Computed values

Compound; Space group; Method; Remark; Result
Sr5Mo2N7; P-1; DFT-r2SCAN; without LO-TO splitting; highest Γ-point phonon frequency 869 cm^-1
Ti₂V(PO₄)₃; Cmcm, #63; r²SCAN+U; -; B_0 110 GPa
PbTi3O7; P21/m; HSE06 with spin-orbit coupling where it matters, at 300 K; -; "valence-band DOS effective mass m_d* from HSE06 4.46 m_0; n-type DOS effective mass m_d* at the HSE06 level 6.84 m_0"
La₄Ti₅Te₃O₂₄; P1, #1; r²SCANh; -; formation energy -2.9 eV per atom